Task: estimate the r²SCAN result for neutral antisite vanadium on the Al sublattice in V2CoAl in I4/mmm (32-atom cell).
Answer: near-Fermi-level density of states (DOS, window half-width ≈ 0.4 eV) 0.789 states/eV per atom, degree of spin polarisation around EF 4.07 % and maximum local spin moment 1.057 μB